Calculated properties

With DFT-HSE06, we obtain for the tetragonal NaPoSe2(101) surface [I4_1/amd] (5.3 Å film) (remark: doubtful) a work function of 4.6 eV.
Calculations on a neutral H interstitial in Zr2TiSe6 [P-3m1] (36-atom cell, from the pure elements) with optB88-vdW (remark: doubtful: it includes the strain energy of another functional's geometry) yield a formation energy of 2.3 eV.